Calculations on an ordered monolayer of the carboxylic acid C19H38O2 (R-COOH → RCOO* + ½ H2, R = octadecyl) on bare W(110) (3.54 molecules per nm², 1 per cell) with rev-vdW-DF2 (remark: this kind of calculation missed its lab check; a carboxylate has bent over, and binds through its carbon too) yield a monolayer height, measured from the uncoated surface's highest atom to the molecules' highest atom with H omitted of 15.9 angstrom. Calculations on a vacancy of Al next to interstitial H in alpha-Al2O3 (R-3c) (charge -2, atom: Al with 6 O at 1.84 to 1.98 Å, 2.5 Å from the defect) with r²SCAN yield a ground-state Bader charge of Al of 2.51 e and a defect-induced change in the Bader charge on aluminum of 0.00 e. With CCSD(T)//ωB97X-D3(BJ), we obtain for the gas-phase dissociation SiH2(OEt)2 → SiH2(OEt) + OEt (remark: not checked against measurements; a structure keeps a stray imaginary mode) a bond dissociation energy (BDE) at 0 K of 5.10 eV. With transition-state theory on HSE06-D3(BJ)//r2SCAN+rVV10, we obtain for the reaction O-H* + Ru(EtCp)(NC4H4) → O-Ru(EtCp)* + pyrrole (Ru(EtCp)(NC4H4) = (ethylcyclopentadienyl)(pyrrolyl)ruthenium) at a full inhibitor layer of acetic acid (bound by AcOH + OH* → C2H3O2* + H2O; 3.4 per nm²), less one molecule per cell, on amorphous SiO2 film surface with an areal OH density of 4.1/nm² (1.45 nm² supercell, gas pressure 10 Pa) (remark: not checked against measurements; one patch of a glass that a learned potential made; the slab has a lower form; with estimated vibrations) an Arrhenius activation energy of the surface reaction starting from the adsorbed state at 250 °C of 1.59 eV, a log10 of the rate constant from the adsorbed state in s⁻¹ at 250 °C of -3.2, a decadic logarithm of the reverse reaction rate constant, k in s⁻¹, at 250 °C of 9.2, an E_a for desorption of the gaseous product (Arrhenius, 250 °C) of 0.50 eV, a log10(k_des/s⁻¹) of the gaseous product at 250 °C of 12.9 and a decadic logarithm of the reaction probability per incident molecule at 250 °C of -11.3. With ωB97X-D3(BJ), we obtain for the reactant-side complex (gas-phase addition, MoOCl4 + N2H4 → Mo(NH2NH)(OH)Cl4) (total electron spin 0) a relative entropy at 298 K and 1 bar (vs. separated reactants) of -152.6 J/(mol K) and a q_Hirshfeld (first reactant fragment) of -0.14 e. With PBE0-D3(BJ)//ωB97X-D3(BJ), we obtain for the gas-phase dissociative ionization e⁻ + GaH3(SMe2) → GaH3⁺ (as loosely held pieces) + Me2S + 2 e⁻ (remark: not checked against measurements) a thermodynamic threshold energy at 0 K of 10.88 eV. With r2SCAN + a Boltzmann size-effect model, we obtain for orthorhombic V3B4 (Immm, #71) (single-crystalline, (101) top surface, I ∥ [010], specularity parameter p = 0 at all surfaces) (remark: not checked against measurements; its bulk resistivity comes from a calculation that missed its lab check) a resistivity of a 5 nm wide square wire at 295 K of 32.4 micro-ohm cm, a resistivity of a 10 nm wide square wire at 295 K of 21.7 micro-ohm cm and a resistivity of a 20 nm wide square wire at 295 K of 16.2 micro-ohm cm. Calculations on CH3C(CH2)O* on Mo(110) with RPBE//rev-vdW-DF2 (remark: the same calculation in rev-vdW-DF2 missed its lab check) yield an E_form (ref. CH4(g), H2O(g), H2(g)) of 2.51 eV. With optB88-vdW//rev-vdW-DF2, we obtain for CoCl* + H* -> Co* + HCl* on CoSi(100) (Co/Si termination) (remark: the same calculation in rev-vdW-DF2 missed its lab check; the saddle is mainly another motion than the bond's breaking) a reaction barrier referenced to the separately adsorbed reactants of 1.81 eV. With r2SCAN (VASP), we obtain for Hf_Ge at the ESF on the (111) plane in cubic Ge (Fd-3m, #227) (defect charge of 0) a relaxation volume far from the fault of 14.2 Å^3. With r²SCAN, we obtain for an O atom (neighbours Zn at 2.02 Å (which has 4 O), In at 2.18 Å (6 O), In at 2.19 Å (5 O), In at 2.23 Å (6 O); 2.67 Å from the defect) at interstitial H (charge -1; as H on metal; nearest metals Zn at 1.7 Å, Zn at 1.8 Å, In at 2.2 Å, Zn at 3.3 Å and Zn at 3.3 Å) in amorphous oxide of In and Zn in the atomic ratio 1:1 (remark: such values missed their lab check; a learned potential made the glass; usually not the lowest form at this charge; includes a lasting rearrangement of the glass) a NQCC C_Q for ¹⁷O of 1.84 MHz and an EFG asymmetry parameter η of 0.65. With ωB97X-D3(BJ), we obtain for gaseous Mg(SiH3)Cl⁻ (doublet, anion of: chloro(silyl)magnesium) an internuclear separation R(Mg–Si) of 2.644 angstrom, an internuclear separation R(Mg–Cl) of 2.310 angstrom and a θ(Cl–Mg–Si) of 117 deg. With ωB97X-D3(BJ), we obtain for gaseous Si(NHMe)⁺ (singlet, cation of: (methylamido)silicon) a zero-point energy of 1.484 eV, a lowest vibrational frequency in the harmonic approximation of 143 cm⁻¹ and a highest harmonic frequency of 3538 cm⁻¹. With HSE06, we obtain for a carbon atom occupying a tungsten lattice site (CW) in 2H-WSe2 (chemical potentials referenced to the elemental phases) (remark: a hybrid suits this metal reservoir poorly; not checked against measurements) a formation energy (E_F = E_g/2) of 7.34 eV, a lowest-formation-energy charge state at midgap of -1 e, a formation energy at the VBM for charge state +1 of 7.43 eV, a formation energy at the VBM for charge state 0 of 7.46 eV, a formation energy at the VBM for charge state -1 of 8.10 eV and a formation energy at the VBM for charge state -2 of 9.32 eV. Calculations on a single Ru adatom on Cu(100) with Co in a quarter of its top layer with RPBE (remark: the same calculation in r2SCAN+rVV10 missed its lab check on metal adatoms; the added element's arrangement is assumed) yield an adsorption energy relative to the free atom (negative = bound) of -3.905 eV. Calculations on one Cu adatom on the Ru(0001) surface biaxially compressed by 1.5% with PBEsol (remark: not checked against measurements) yield a minimum activation energy for surface diffusion by hopping of 0.116 eV.